First-principles data

hydroxylated monoclinic ZrO2(-111), with 4.5 bridging OH per nm², band of the bend of OH bonded to two Zr (the higher in wavenumber of 2 such; one mode per cell) at the reacting site before the step O-H* + O-HfCl3* → (O)2HfCl2* + HCl (earlier: HfCl4 binds at O-H and loses Cl as HCl), 1.3 nm² cell | GGA-PBEsol (remark: not checked against measurements) | IR intensity per cell with the field normal to the surface: 0.3 km/mol
gas-phase oxidative addition IrCp + CH3CH2I → Ir(C2H5)CpI | collision theory for hard spheres 5 Å across (remark: not checked against measurements; no saddle was found, and the real rate may be far lower; needs a change of spin, so may be far slower; may be far slower at low pressure; backside and radical paths weren't searched) | log10 of the upper limit to the high-pressure rate constant (cm³ molecule⁻¹ s⁻¹) for the singlet pathway at 100 °C: -9.6 | log10 of the upper limit to the high-pressure rate constant (cm³ molecule⁻¹ s⁻¹) for the singlet pathway at 200 °C: -9.6 | log10 of the upper limit to the high-pressure rate constant (cm³ molecule⁻¹ s⁻¹) for the singlet pathway at 300 °C: -9.6 | log10 of the upper limit to the high-pressure rate constant (cm³ molecule⁻¹ s⁻¹) for the singlet pathway at 400 °C: -9.5